Task: estimate the rev-vdW-DF2 result for CCHCH2CCCHCHC adsorbed on Rh(211) precovered with 5.6 O per nm² (1.07 nm² cell) (remark: the surface itself rearranges; the layer rearranges into a higher form than its reference, and a lower one may exist; the search may have missed a lower arrangement of the layer).
Answer: d(C_ads–Rh_surf), shortest 1.94 Å and longest carbon-carbon bond length in the adsorbate 1.55 Å